Computed values

## zinc-blende aluminum arsenide, O_As center, total magnetic moment 1 μB for q = 0 and 0 μB for q = -1
HISS results
remark: one vibration describes it poorly; from an extrapolated curve; such barriers missed their lab check, and real ones can be far lower
classical barrier for hole capture at charge state -1 (configuration-coordinate diagram): 0.30 eV

## Ti(NMe2)4 adsorbed on fluorinated rutile SnO2(110), with 4.7 terminal F and 4.7 bridging F per nm², coverage 0.78 per nm², intact
rev-vdW-DF2//r2SCAN+rVV10 results
remark: not checked against measurements; the gap nearly closes, so it's sensitive to the cell and method; depends on the slab's thickness; at best metastable, as a reacted form is lower in r2SCAN+rVV10
Ead (negative values indicate attraction to the surface): -2.32 eV

## vacancy-compensated Y-doped Pca2₁ HfO2 (Y on 6.25% of cation sites, vacancies on 1.56% of O sites) with the dopants filling adjacent cation planes normal to b in turn, no external stress, supercell composition Hf30Y2O63
r2SCAN+rVV10 results
remark: not checked against measurements
isotropic aggregate bulk modulus, (KV + KR)/2: 216 GPa
shear modulus (Voigt–Reuss–Hill average): 111 GPa

## aqueous conversion of [ZnI2(H2O)2] (tetrahedral, singlet) to [ZnI2(H2O)4] (octahedral, singlet), water in the balanced reaction taken as liquid
ωB97M-V/SMD//B3LYP-D4 with no outer waters results
remark: not checked against measurements
standard Gibbs energy change (ΔG°, 25 °C): 31.4 kJ mol⁻¹

## amorphous InGaZnO4, H atom (neighbours Zn at 1.82 Å (which has 3 O), In at 1.88 Å (3 O); nearest O at 2.48 and 2.75 Å) at an O vacancy with one H 2.7 Å away (charge 0; as H on metal; the missing O was bonded to 1 In, 1 Ga and 1 Zn; the metals nearest to the vacant site are In at 2.0 Å, Zn at 2.1 Å, Zn at 2.3 Å, Zn at 3.1 Å and In at 3.2 Å)
LAK on r2SCAN geometries results
remark: a learned potential made the glass; the structure isn't a minimum in HSE06; it may ionize in a larger cell; this form is never the stable one in HSE06
integrated s spin density within the atom's PAW sphere: 0.040 electrons

## Rh(100) with adsorbed SiHOC(CH3)(CHC(CH3)(O))
RPBE//rev-vdW-DF2 results
remark: the same calculation in rev-vdW-DF2 missed its lab check; some starts fell apart, so it may be short-lived
E_f (vs. CH4(g), H2O(g), SiH4(g), H2(g)): 4.62 eV

## trinickel aluminide [Pm-3m, cubic], He bound to the Al vacancy, He in 12-fold Ni coordination
r²SCAN results
remark: run without spin, though r2SCAN would give the crystal moments; rough, from a coarse k-mesh
relaxation volume: -0.7 Å³

## interfacial carbon interstitial in coincidence-matched C54-TiSi2(001)/TiN(111) with the TiN slab terminated by N, 1 solute per 1.38 nm², 7:19 surface-cell coincidence, twist 4.2°, TiN strain -3.1% and -3.6%, axes set so that a < b < c
r²SCAN results
remark: this method missed its lab check; an idealized interface, with no sites tried inside the TiN; may depend strongly on the coverage; the host has moments that may be an artifact; the conductor would break within itself first; the fracture surfaces are metastable
free-surface minus interface segregation energy per solute atom (Rice-Wang, negative = embrittling), with the solute on the TiN fracture surface: -0.29 eV
change in Griffith work of interfacial separation due to the solute, per unit area, solute on the TiN free surface after cleavage: -0.03 J/m²

## wurtzite-structured ZnO(10-10) with no adsorbates, reaction Si2Cl6 → SiCl3* + SiCl3* (dissociative adsorption; SiCl3 = trichlorosilyl), surface cell area 1.34 nm²
HSE06-D3(BJ)//r2SCAN+rVV10 results
remark: not checked against measurements
E_ads before reaction (negative = bound): -2.50 eV
reaction energy ΔE, separated reactants → product: -3.19 eV

## (101) surface of α-cristobalite SiO2 with 4.9 Q³ silanols per nm², reaction O-BMe2* + NH3 → O-BMe(NH2)* + CH4 (co-reactant's ligand exchange; following O-H* + BMe3 → O-BMe2* + CH4; the grafted B is bonded to one O of the surface), 1.63 nm² surface cell
transition-state theory on HSE06-D3(BJ)//r2SCAN+rVV10 results
remark: r2SCAN+rVV10 missed its lab check on barriers
base-10 logarithm of the forward reaction rate constant (s⁻¹) from the adsorbed complex at 300 °C: -2.0
base-10 logarithm of the forward reaction rate constant (s⁻¹) from the adsorbed complex at 400 °C: 0.0

## Ni at the Cu/SiO2 coincidence phase boundary, (111) plane of Cu against the O-terminated (0001) plane of α-quartz SiO2, 0.66 nm² of interface per solute atom, surface cell ratio 4:1, relative rotation 0°, residual SiO2 strain 2.8% / 2.8%
r²SCAN results
remark: not checked against measurements; an idealized interface, with no sites tried inside the SiO2; the conductor would break within itself first; the bare oxygen-rich face may have a lower form
E_seg^FS, solute from a bulk substitutional site in Cu to the Cu fracture surface (negative = binding): -0.11 eV

## pristine Ta(110), ordered monolayer of the thiol C11H22S (R-SH → RS* + ½ H2, R = undec-10-enyl), molecular coverage 3.72 nm⁻², 2 per periodic cell
optB88-vdW on rev-vdW-DF2 geometries results
remark: not checked against measurements
monolayer formation energy per molecule from the uncoated substrate and the vapor (negative values favorable): -3.87 eV

## diamond cubic Si [Fd-3m], Al on Si's site next to Bi on Si's site, in its lowest form at each charge
r²SCAN results
V_rel (q = 0): 19.9 Å³
dE_f/dε for biaxial strain in the (001) plane, tension positive, q = 0: -152 meV/%
strain derivative of the defect formation energy for uniaxial stress along [110] (tensile strain positive), charge state 0, minimum over defect orientations: -75 meV/%
dE_f/dε for uniaxial stress ∥ [110] (ε > 0 in tension, q = 0, max. over orientations): -68 meV/%

## HfZrO4 [Pc], Cr on Hf's site, polar orthorhombic phase, Hf and Zr in alternate (001) planes, charge 0, spin 1, about C1 symmetry, nucleus: O with 1 Cr at 1.97 Å, 2 Zr at 2.15 to 2.28 Å and 1 Hf at 2.40 Å, 1.97 Å from the atom with the most spin
r2SCAN on HSE06 geometries results
¹⁷O nuclear quadrupole coupling e²Qq/h: -3.06 MHz
Voronoi atomic spin population ρ: -0.028 electrons

## Ge(111) with one H on each top Ge atom, etch step I(g) → I (on its neighbour Ge), with the surface's Ge-Ge (the named bond) parted, which frees GeI3 (the first reaction of I• near the Ge-Ge back bond of (*Ge)GeI3), surface unit cell of 1.25 nm²
HSE06-D3(BJ)//r2SCAN+rVV10 results
remark: this method missed its lab check on barriers; a barrierless path may exist; a lower path may exist; another bond may react more easily; semilocal DFT tends to lower or remove radicals' barriers; without the halogen atom's spin-orbit coupling
ETS − E_separated reactants: 0.19 eV

## In-Ga-O in the amorphous phase (In:Ga at. ratio 1:5), O atom (bonded to 4 Ga; to 3 Ga without the defect; 3.40 Å from the defect) at an O vacancy holding one H (charge +1; as H on metal; the missing O was bonded to 3 Ga; nearest metals Ga at 1.8 Å, Ga at 2.0 Å, Ga at 2.1 Å, Ga at 3.1 Å and Ga at 3.6 Å)
HSE06 on r2SCAN geometries results
remark: such values missed their lab check; a learned potential made the glass
C_Q(¹⁷O): -2.19 MHz

## atomic I adsorbed on Al/Cu-terminated θ-CuAl2(101)
rev-vdW-DF2 results
change in zero-point vibrational energy (ZPVE) upon adsorption: 0.01 eV
total net Bader charge summed over the adsorbate atoms: -0.58 e
adsorption-induced work function change at a coverage of one adsorbate per 1.41 nm²: 0.03 eV
ω_max of the adsorbate (harmonic): 117 cm-1

## reaction Ni(tmeda)Cl2* → Ni(CH3N(CH2)CH2CH2N(CH3)CH3)Cl2* + H* on Al/Ni-terminated NiAl(110) precovered with 7.3 CH3 per nm², 1.64 nm² cell, tmeda: tetramethylethylenediamine
rev-vdW-DF2 results
remark: this method missed its lab check on clean surfaces' barriers; further bonds break past the saddle
activation barrier relative to the adsorbed reactant: 1.29 eV
change in apparent activation energy relative to the clean surface, both measured from the gas phase: 0.44 eV

## reactant complex of the gas-phase oxidative addition IrCp + H2O → IrHCp(OH), 2S+1 = 3
PBE0-D3(BJ)//ωB97X-D3(BJ) results
remark: not checked against measurements; strong spin-orbit coupling is left out
ΔH_298 with respect to the isolated reactants: -91.8 kJ mol⁻¹

## Hf0.5Zr0.5O2 (polar orthorhombic, No. 29) doped with La and W on 6.25% and 3.12% of the cation sites respectively, cell relaxed to zero stress, single Zr15Hf14La2WO64 SQS, all units switched together through Pbcm, oxygen penetrating the cation planes
r2SCAN+rVV10 results
cell volume per cation at the saddle point: 33.47 Å³
calculated band gap (at the transition state): 2.86 eV

## In-Zn-O in the amorphous phase (In:Zn at. ratio 1:3), Zn atom (bonded to 3 O and 1 H; to 4 O without the defect; 1.73 Å from the defect) at an O vacancy with one H 3.4 Å away (charge -1; as H on metal; the missing O was bonded to 3 In and 1 Zn; the metals nearest to the vacant site are In at 1.7 Å, Zn at 2.0 Å, Zn at 2.2 Å, Zn at 2.7 Å and Zn at 3.0 Å)
HSE06 on r2SCAN geometries results
remark: such values missed their lab check; a learned potential made the glass; it may ionize in a larger cell; metals trap two of the electrons, and in HSE06 such forms are almost never as stable as charge +1
⁶⁷Zn quadrupolar coupling constant C_Q: 15.5 MHz

## the reactant complex of the gas-phase ligand exchange Sb(N(CH3)2)3 + Al(CH3)3 → Sb(N(CH3)2)2(CH3) + Al(N(CH3)2)(CH3)2, singlet
PW6B95-D3(BJ)//ωB97X-D3(BJ) results
remark: not checked against measurements
ΔH_298 with respect to the isolated reactants: -108.1 kJ mol⁻¹

## aqueous cleavage of the Ge-H bond of Ge(GeH3)3-H (a cluster model of germanium) by acid hydrolysis with H3O⁺, extra explicit H2O: 3, etchant: 1 mol/L, pathway: direct, no adduct
r2SCAN-D4/SMD//B3LYP-D4 results
remark: this method missed its lab check
relative Gibbs energy of the pre-reactive complex (25 °C, separated reactants as zero): 35.4 kJ mol⁻¹
relative Gibbs free energy of the TS for Ge–O formation, Ge–H cleavage and 2 H transfers at 25 °C (separated reactants = 0): 134.6 kJ mol⁻¹
free energy of the product complex with respect to the isolated reactants at 25 °C: 30.2 kJ mol⁻¹

## amorphous phase of In-Ga-Zn-O with 1:2:1 cation stoichiometry, Zn atom (bonded to 5 O at 1.94 to 2.35 Å), non-defective cell, melt-quench realization 8
LAK on r2SCAN geometries results
remark: such values missed their lab check; a learned potential made the glass
⁶⁷Zn quadrupolar coupling constant C_Q: 24.4 MHz